Computed values

* CsErS2 in R-3m: HSE net spin moment 0.75 μB/atom
* Au<sub>3</sub>Sb<sub>2</sub> in P-3m1, #164, (0001)-oriented surface, 8.2 Å thick film: r²SCAN work function φ 4.42 eV
* Ag<sub>4</sub>NaCl<sub>5</sub> in I4/mmm, #139, (100)-oriented surface, 3.9 Å thick film: GGA-PBEsol surface energy 0.29 J/m^2
* Zr4PtCu in I422, (100) surface, 10.0 Å film: HSE theoretical energy gap 0.00 eV
* IrCo2Pt in P4/nmm: MACE-MPA-0 (machine-learned potential) Voigt–Reuss–Hill shear modulus 120.7 GPa, polycrystalline Young's modulus (Hill) 313.2 GPa, elastic stiffness constant C<sub>11</sub> 366.5 GPa, elastic stiffness constant C<sub>12</sub> 202.6 GPa, elastic stiffness constant C<sub>13</sub> 201.9 GPa, elastic stiffness constant C<sub>33</sub> 371.8 GPa
* NbTa<sub>7</sub>C<sub>8</sub> in P2/m, #10, neutral V<sub>C</sub> (site 3 of 4), 32-atom cell, chemical potentials of the pure elements: PET-OMat-S (machine-learned potential) E<sub>form</sub> 0.22 eV
* silver indium selenide in R-3m, #166, Pt<sub>In</sub>, 1 out of 7: AM05 (remark: doubtful: it includes the strain energy of another functional's geometry) ΔE<sub>sub</sub> 0.23 eV
* Rh<sub>2</sub>MnSc in Fm-3m, #225, (110)-oriented surface, 6.5 Å thick film: GGA-PBEsol density of electronic states g(E) within roughly 0.2 eV on either side of the Fermi level 0.851 states/eV per atom, spin polarization around the Fermi energy 15.10 %, maximum local spin moment 3.900 μ_B
* Sn<sub>3</sub>GeSe<sub>4</sub> in P2/c, #13, (010)-oriented surface, 16.6 Å thick film: r²SCAN (remark: doubtful: it includes the strain energy of another functional's geometry) surface energy 0.15 J/m^2
* Zn<sub>7</sub>MgO<sub>8</sub> in I-42m, #121, neutral Li<sub>i</sub>, 32-atom cell, chemical potentials of the pure elements: WC (remark: doubtful: it includes the strain energy of another functional's geometry) E<sub>form</sub> -0.27 eV
* sulfur trioxide in P2<sub>1</sub>/c, #14, vanadium-on-S substitution, 1 out of 8: OFR2 net spin magnetic moment per cell 1 μ_B, maximum local spin moment 0.634 μ_B
* In<sub>3</sub>Ti in I4/mmm, #139, neutral In<sub>Ti</sub>, 36-atom host supercell: r²SCAN density of electronic states g(E) within roughly 0.4 eV on either side of the Fermi level 0.464 states/eV per atom
* Rb2PbGe2Se4 in C2/m: r²SCAN volume per atom 30.0 Å³ per atom
* Pd<sub>4</sub>PtLa in Cmmm, #65: SG4 volume per atom 17.9 Å³ per atom
* Au<sub>2</sub>ScY<sub>2</sub> in P4/mbm, #127, neutral V<sub>Sc</sub>, 30-atom cell, chemical potentials of the pure elements: r²SCAN E<sub>form</sub> 1.21 eV
* BaAlSiF in P4/nmm, neutral F vacancy, 32-atom cell: r²SCAN average outward displacement of the defect's nearest neighbors 0.170 Å, largest displacement of a host atom 0.189 Å